We ran r2SCAN meta-GGA on a neon interstitial in manganese iron germanide (Mn2FeGe3) (Cmmm) and found that its Eb of one added Ne atom is -1.86 eV, its relaxation volume of one Ne interstitial is 6.5 Å³ and its difference in total cell magnetic moment (with minus without one interstitial Ne atom) is 0.75 μ_B.